{"compound": "Sr4Hf3O10", "space_group": "I4/mmm", "system": "electrons", "method": "HSE06 + SOC", "Seebeck coefficient S at T = 600 K and doping concentration 1e+18 cm⁻³ [uV/K]": -534, "Seebeck coefficient S at T = 600 K and doping concentration 1e+19 cm⁻³ [uV/K]": -337, "Seebeck coefficient S at T = 600 K and doping concentration 1e+20 cm⁻³ [uV/K]": -154, "Seebeck coefficient S at T = 600 K and doping concentration 1e+21 cm⁻³ [uV/K]": -64}
{"compound": "Na₃CaMg₃AlF₁₄", "space_group": "R3̄m", "system": "electron transport", "method": "HSE06 + SOC", "Seebeck coefficient S at T = 600 K and doping concentration 1e+18 cm⁻³ [uV/K]": -509, "Seebeck coefficient S at T = 600 K and doping concentration 1e+19 cm⁻³ [uV/K]": -313, "Seebeck coefficient S at T = 600 K and doping concentration 1e+20 cm⁻³ [uV/K]": -133}
{"compound": "Sb₄Se₃", "space_group": "R3̄m", "system": "electron transport", "method": "HSE06 + SOC", "Seebeck coefficient S at T = 600 K and doping concentration 1e+18 cm⁻³ [uV/K]": 24, "Seebeck coefficient S at T = 600 K and doping concentration 1e+19 cm⁻³ [uV/K]": -15, "Seebeck coefficient S at T = 600 K and doping concentration 1e+20 cm⁻³ [uV/K]": -152, "Seebeck coefficient S at T = 600 K and doping concentration 1e+21 cm⁻³ [uV/K]": -51}
{"compound": "ordered W₀.₅Mo₀.₅S₂", "space_group": "Cmm2", "system": "free holes", "method": "r2SCAN + SOC", "remark": "The undoped crystal's own electrons and holes change the coefficient by 10 μV/K or more up to 10¹⁸ per cm³ at 900 K, and the second set's often at heavier doping and lower temperature too. Those values hang on the gap, and on giving electrons and holes the same relaxation time. r2SCAN usually makes a gap too narrow. HSE06 gives these bands a gap of 1.49 eV", "Seebeck coefficient S at T = 600 K and doping concentration 1e+18 cm⁻³ [uV/K]": 550, "Seebeck coefficient S at T = 600 K and doping concentration 1e+19 cm⁻³ [uV/K]": 353, "Seebeck coefficient S at T = 600 K and doping concentration 1e+20 cm⁻³ [uV/K]": 168, "Seebeck coefficient S at T = 600 K and doping concentration 1e+21 cm⁻³ [uV/K]": 56}
{"compound": "CuScSeS", "space_group": "C2/m", "system": "electron transport", "method": "HSE06 + SOC", "Seebeck coefficient S at T = 600 K and doping concentration 1e+18 cm⁻³ [uV/K]": -679, "Seebeck coefficient S at T = 600 K and doping concentration 1e+19 cm⁻³ [uV/K]": -481, "Seebeck coefficient S at T = 600 K and doping concentration 1e+20 cm⁻³ [uV/K]": -284, "Seebeck coefficient S at T = 600 K and doping concentration 1e+21 cm⁻³ [uV/K]": -113}
{"compound": "ordered In₀.₁₂₅Ga₀.₈₇₅As", "space_group": "F4̄3m", "system": "electron transport", "method": "HSE06 + SOC", "Seebeck coefficient S at T = 600 K and doping concentration 1e+18 cm⁻³ [uV/K]": -237, "Seebeck coefficient S at T = 600 K and doping concentration 1e+19 cm⁻³ [uV/K]": -91}
{"compound": "Y₁₁Nb₃O₂₄", "space_group": "P1", "system": "electron transport", "method": "r2SCAN + SOC", "remark": "The electrons are so heavy that they may hop rather than move in bands, which the calculation assumes", "Seebeck coefficient S at T = 600 K and doping concentration 1e+18 cm⁻³ [uV/K]": -735, "Seebeck coefficient S at T = 600 K and doping concentration 1e+19 cm⁻³ [uV/K]": -537, "Seebeck coefficient S at T = 600 K and doping concentration 1e+20 cm⁻³ [uV/K]": -338, "Seebeck coefficient S at T = 600 K and doping concentration 1e+21 cm⁻³ [uV/K]": -134}
{"compound": "GeNb₂O₆", "space_group": "Cc", "system": "electron transport", "method": "r2SCAN + SOC", "Seebeck coefficient S at T = 600 K and doping concentration 1e+18 cm⁻³ [uV/K]": -767, "Seebeck coefficient S at T = 600 K and doping concentration 1e+19 cm⁻³ [uV/K]": -569, "Seebeck coefficient S at T = 600 K and doping concentration 1e+20 cm⁻³ [uV/K]": -370, "Seebeck coefficient S at T = 600 K and doping concentration 1e+21 cm⁻³ [uV/K]": -171}
{"compound": "Cs₂PdI₆", "space_group": "Fm3̄m", "system": "electron transport", "method": "HSE06 + SOC", "Seebeck coefficient S at T = 600 K and doping concentration 1e+18 cm⁻³ [uV/K]": -279, "Seebeck coefficient S at T = 600 K and doping concentration 1e+19 cm⁻³ [uV/K]": -326, "Seebeck coefficient S at T = 600 K and doping concentration 1e+20 cm⁻³ [uV/K]": -161, "Seebeck coefficient S at T = 600 K and doping concentration 1e+21 cm⁻³ [uV/K]": -41}
{"compound": "beta-GaSe", "space_group": "P63/mmc", "system": "holes", "method": "HSE06 + SOC", "Seebeck coefficient S at T = 600 K and doping concentration 1e+18 cm⁻³ [uV/K]": 524, "Seebeck coefficient S at T = 600 K and doping concentration 1e+19 cm⁻³ [uV/K]": 327, "Seebeck coefficient S at T = 600 K and doping concentration 1e+20 cm⁻³ [uV/K]": 148, "Seebeck coefficient S at T = 600 K and doping concentration 1e+21 cm⁻³ [uV/K]": 16}
{"compound": "skutterudite ThOs₄As₁₂", "system": "free holes", "method": "HSE06 + SOC", "Seebeck coefficient S at T = 600 K and doping concentration 1e+18 cm⁻³ [uV/K]": 445, "Seebeck coefficient S at T = 600 K and doping concentration 1e+19 cm⁻³ [uV/K]": 266, "Seebeck coefficient S at T = 600 K and doping concentration 1e+20 cm⁻³ [uV/K]": 112}
{"compound": "Ag₂HgSnTe₃S", "space_group": "Cm", "system": "electron transport", "method": "HSE06 + SOC", "Seebeck coefficient S at T = 600 K and doping concentration 1e+18 cm⁻³ [uV/K]": -315, "Seebeck coefficient S at T = 600 K and doping concentration 1e+19 cm⁻³ [uV/K]": -165, "Seebeck coefficient S at T = 600 K and doping concentration 1e+20 cm⁻³ [uV/K]": -92}
{"compound": "TlSe-type TlS", "system": "electron transport", "method": "HSE06 + SOC", "Seebeck coefficient S at T = 600 K and doping concentration 1e+18 cm⁻³ [uV/K]": -569, "Seebeck coefficient S at T = 600 K and doping concentration 1e+19 cm⁻³ [uV/K]": -372, "Seebeck coefficient S at T = 600 K and doping concentration 1e+20 cm⁻³ [uV/K]": -191, "Seebeck coefficient S at T = 600 K and doping concentration 1e+21 cm⁻³ [uV/K]": -84}
{"compound": "BaZn₂(BO₃)₂", "space_group": "P2₁2₁2₁", "system": "free holes", "method": "r2SCAN + SOC", "remark": "The holes are so heavy that they may hop rather than move in bands, which the calculation assumes", "Seebeck coefficient S at T = 600 K and doping concentration 1e+18 cm⁻³ [uV/K]": 849, "Seebeck coefficient S at T = 600 K and doping concentration 1e+19 cm⁻³ [uV/K]": 651, "Seebeck coefficient S at T = 600 K and doping concentration 1e+20 cm⁻³ [uV/K]": 452, "Seebeck coefficient S at T = 600 K and doping concentration 1e+21 cm⁻³ [uV/K]": 251}
{"compound": "Ba2SrAl2As4", "space_group": "C2/m", "system": "electrons", "method": "HSE06 + SOC", "Seebeck coefficient S at T = 600 K and doping concentration 1e+18 cm⁻³ [uV/K]": -492, "Seebeck coefficient S at T = 600 K and doping concentration 1e+19 cm⁻³ [uV/K]": -299, "Seebeck coefficient S at T = 600 K and doping concentration 1e+20 cm⁻³ [uV/K]": -132}
{"compound": "LiAlB₁₄", "space_group": "Imma", "system": "electron transport", "method": "HSE06 + SOC", "Seebeck coefficient S at T = 600 K and doping concentration 1e+18 cm⁻³ [uV/K]": -544, "Seebeck coefficient S at T = 600 K and doping concentration 1e+19 cm⁻³ [uV/K]": -347, "Seebeck coefficient S at T = 600 K and doping concentration 1e+20 cm⁻³ [uV/K]": -163, "Seebeck coefficient S at T = 600 K and doping concentration 1e+21 cm⁻³ [uV/K]": -44}
{"compound": "Ba₂SiTe₄", "space_group": "P2₁/m", "system": "free holes", "method": "HSE06 + SOC", "Seebeck coefficient S at T = 600 K and doping concentration 1e+18 cm⁻³ [uV/K]": 542, "Seebeck coefficient S at T = 600 K and doping concentration 1e+19 cm⁻³ [uV/K]": 346, "Seebeck coefficient S at T = 600 K and doping concentration 1e+20 cm⁻³ [uV/K]": 169, "Seebeck coefficient S at T = 600 K and doping concentration 1e+21 cm⁻³ [uV/K]": 52}
{"compound": "ordered Mg₀.₅Cd₀.₅Se", "space_group": "Pmc2₁", "system": "free holes", "method": "r2SCAN + SOC", "Seebeck coefficient S at T = 600 K and doping concentration 1e+18 cm⁻³ [uV/K]": 656, "Seebeck coefficient S at T = 600 K and doping concentration 1e+19 cm⁻³ [uV/K]": 458, "Seebeck coefficient S at T = 600 K and doping concentration 1e+20 cm⁻³ [uV/K]": 265, "Seebeck coefficient S at T = 600 K and doping concentration 1e+21 cm⁻³ [uV/K]": 104}
{"compound": "BaAl₂O₄", "space_group": "Ama2", "system": "free holes", "method": "r2SCAN + SOC", "Seebeck coefficient S at T = 600 K and doping concentration 1e+18 cm⁻³ [uV/K]": 717, "Seebeck coefficient S at T = 600 K and doping concentration 1e+19 cm⁻³ [uV/K]": 519, "Seebeck coefficient S at T = 600 K and doping concentration 1e+20 cm⁻³ [uV/K]": 325, "Seebeck coefficient S at T = 600 K and doping concentration 1e+21 cm⁻³ [uV/K]": 158}
{"compound": "claudetite (As₂O₃)", "space_group": "P2₁/c", "system": "electron transport", "method": "r2SCAN + SOC", "Seebeck coefficient S at T = 600 K and doping concentration 1e+18 cm⁻³ [uV/K]": -643, "Seebeck coefficient S at T = 600 K and doping concentration 1e+19 cm⁻³ [uV/K]": -445, "Seebeck coefficient S at T = 600 K and doping concentration 1e+20 cm⁻³ [uV/K]": -253, "Seebeck coefficient S at T = 600 K and doping concentration 1e+21 cm⁻³ [uV/K]": -98}
{"compound": "K₂Mg(NH₂)₄", "space_group": "P2₁/c", "system": "free holes", "method": "HSE06 + SOC", "remark": "The holes are so heavy that they may hop rather than move in bands, which the calculation assumes", "Seebeck coefficient S at T = 600 K and doping concentration 1e+18 cm⁻³ [uV/K]": 801, "Seebeck coefficient S at T = 600 K and doping concentration 1e+19 cm⁻³ [uV/K]": 602, "Seebeck coefficient S at T = 600 K and doping concentration 1e+20 cm⁻³ [uV/K]": 403, "Seebeck coefficient S at T = 600 K and doping concentration 1e+21 cm⁻³ [uV/K]": 201}
{"compound": "scheelite-type ScVO₄", "space_group": "I4₁/a", "system": "electron transport", "method": "r2SCAN + SOC", "Seebeck coefficient S at T = 600 K and doping concentration 1e+18 cm⁻³ [uV/K]": -844, "Seebeck coefficient S at T = 600 K and doping concentration 1e+19 cm⁻³ [uV/K]": -646, "Seebeck coefficient S at T = 600 K and doping concentration 1e+20 cm⁻³ [uV/K]": -448, "Seebeck coefficient S at T = 600 K and doping concentration 1e+21 cm⁻³ [uV/K]": -252}
{"compound": "ordered Ba₀.₂Sr₀.₈S", "space_group": "Immm", "system": "free holes", "method": "r2SCAN + SOC", "Seebeck coefficient S at T = 600 K and doping concentration 1e+18 cm⁻³ [uV/K]": 703, "Seebeck coefficient S at T = 600 K and doping concentration 1e+19 cm⁻³ [uV/K]": 506, "Seebeck coefficient S at T = 600 K and doping concentration 1e+20 cm⁻³ [uV/K]": 314, "Seebeck coefficient S at T = 600 K and doping concentration 1e+21 cm⁻³ [uV/K]": 142}
{"compound": "HoCuGe", "space_group": "P6₃/mmc", "system": "free holes", "method": "DFT-HSE06", "Seebeck coefficient S at T = 600 K and doping concentration 1e+18 cm⁻³ [uV/K]": -23, "Seebeck coefficient S at T = 600 K and doping concentration 1e+19 cm⁻³ [uV/K]": -23, "Seebeck coefficient S at T = 600 K and doping concentration 1e+20 cm⁻³ [uV/K]": -22, "Seebeck coefficient S at T = 600 K and doping concentration 1e+21 cm⁻³ [uV/K]": -13}